First-principles data

compound  space group  system  method  remark  lowest frequency of resonant phonon scattering, identified from phase shifts, sharp or broad [THz]
indium gallium zinc oxide (ZnInGaO4)  R3m  Ba-on-In substitution, ordered host, defect in charge state -1  PBEsol (partly with r²SCAN force constants) + T-matrix  not checked against measurements; the defect's scattering is probably a little low; a charged defect's resonance can depend on the cell's size; the real, disordered material conducts heat much less well  1.3